DFT results

According to PBE0-D3(BJ)//ωB97X-D3(BJ), the gas-phase reaction MoH2Cp2 + cyclo[OSiH2OSiH2OSiH2] → MoH(OSiH2OSiH2OSiH3)Cp2 (second reactant: a molecular model of a siloxane ring of three Si; surface modeled: silica) (remark: not checked against measurements; part of the path wasn't followed, so the barrier may be higher) has an enthalpy of the singlet transition state relative to the separated reactants at 298 K of 190.2 kJ mol⁻¹.
At the r2SCAN-D4//ωB97X-D3(BJ) level, the gas-phase ligand exchange Rh(CH2CHCH2)(CO)2 + SiH3N(CH3)2 → Rh(N(CH3)2)(CO)2 + SiH3CH2CHCH2 (remark: not checked against measurements; the saddle lies below the separated products) shows an enthalpy of the singlet transition state relative to the separated reactants at 298 K of 106.0 kJ mol⁻¹.
At the ωB97M-V//PBE0-D3(BJ) level, the gas-phase reaction TeI2 + H2O → TeI(OH) + HI (remark: not checked against measurements; the barrier from the reactants' complex may be much higher) shows a Δ‡H (one step, 298 K, from separated reactants) of 142.6 kJ mol⁻¹, a one-step Gibbs free energy barrier at 298 K and 1 bar relative to the separated reactants of 186 kJ mol⁻¹, a one-step Gibbs free energy barrier at 500 K and 1 bar relative to the separated reactants of 217 kJ mol⁻¹ and a one-step Gibbs free energy barrier at 700 K and 1 bar relative to the separated reactants of 248 kJ mol⁻¹.
At the ωB97M(2)//PBE0-D3(BJ) level, the gas-phase reaction NbCl5 + HF → NbFCl4 + HCl (remark: not checked against measurements; the barrier from the reactants' complex may be much higher) shows a Δ‡H (one step, 298 K, from separated reactants) of 3.2 kJ mol⁻¹.
At the ωB97M-V//ωB97X-D3(BJ) level, Ir(acac)(cod) + SiH4 → IrH(SiH3)(acac)(cod) (oxidative addition, gas phase) (acac: acetylacetonate, cod: 1,5-cyclooctadiene) (remark: this method missed its lab check on activation energies) shows an enthalpy of the singlet transition state relative to the separated reactants at 298 K of 23.4 kJ mol⁻¹.
According to r2SCAN-D4//PBE0-D3(BJ), the gas-phase reaction B(NHtBu)3 → B(NH2)(NHtBu)2 + Me2C=CH2 (remark: not checked against measurements) has a ΔH^‡(298 K), single step of 272.3 kJ mol⁻¹.
At the r2SCAN-D4//ωB97X-D3(BJ) level, the gas-phase protolysis MoCp(CO)2(NO) + CH3OH → Mo(CH3O)(CO)2(NO) + CpH (remark: the same calculation in ωB97M-V missed its lab check on activation energies; the saddle lies below the separated products) shows an enthalpy of the singlet transition state relative to the separated reactants at 298 K of 99.6 kJ mol⁻¹.
According to PBE0-D3(BJ)//ωB97X-D3(BJ), the gas-phase oxidative addition PtCl2(CO) + N2H4 → Pt(NH2)2Cl2(CO) (remark: the same calculation in ωB97M-V missed its lab check on activation energies; spin-contaminated) has an enthalpy of the singlet transition state relative to the separated reactants at 298 K of 45.7 kJ mol⁻¹.